| crystal | space group | functional | computed bandgap [eV] |
|---|---|---|---|
| Mo3 O6 W1 | #1 | r²SCAN+U | 2.7 |
| F11 Ga3 N2 O2 | #12 | HSE06 | 4.5 |
| Mn1 Ni3 O7 | #2 | r2SCAN | 0.0 |
| Ge3 Na2 P3 | #12 | r²SCANh | 1.9 |
| O6 Pb1 Sr1 W1 Zn1 | #82 | PBEsol | 2.9 |
| Al3 Au1 K2 Te6 | #15 | r²SCANh | 2.6 |
| X2-Sc2SiO5 | #15 | HSE06 | 6.4 |
| Al1 B8 V3 | #187 | r2SCAN | 0.0 |